When BiAlWO6 (space group P2_1/c) is calculated with r²SCAN, the volumetric mass density is 7.90 g cm⁻³, the energy above the convex hull of competing phases is 61 meV atom⁻¹ and the crystal binding energy relative to isolated atoms is 5.73 eV/atom.
We ran r²SCAN on Tl2Cr2O7 (space group R3m) and found that its volumetric mass density is 8.30 g cm⁻³, its energy above the convex hull of competing phases is 143 meV atom⁻¹, its crystal binding energy relative to isolated atoms is 4.31 eV/atom and its Fermi-level density of states is 0.26 per eV per atom. Experimentally, Tl2Cr2O7 (P-1) has a density of 5.5 g/cm³.
When CaU2O2Cl10 (space group P-1) is calculated with r2SCAN+rVV10, the volumetric mass density is 3.80 g cm⁻³, the energy above the convex hull of competing phases is 49 meV atom⁻¹ and the crystal binding energy relative to isolated atoms is 4.43 eV/atom.
We ran r2SCAN+U on NiCrO3(SeO4) (space group P2_1) and found that its volumetric mass density is 3.39 g cm⁻³ and its energy above the convex hull of competing phases is 37 meV atom⁻¹.